Simulation summary

tetragonal MnNbTi2 (#123) / r2SCAN meta-GGA / average interband contribution to Im(ε) in the 800–2500 nm range: 41
monoclinic Au4Pd2Hf (#12) / r2SCAN meta-GGA / average interband contribution to Im(ε) in the 800–2500 nm range: 38